Simulation summary

- Ag3ZnIn8 (Pm-3m): r2SCAN+D4 V/N 23.4 Å^3/atom
- Cu2SiSe2S (Cmc21): r2SCAN meta-GGA V/N 19.5 Å^3/atom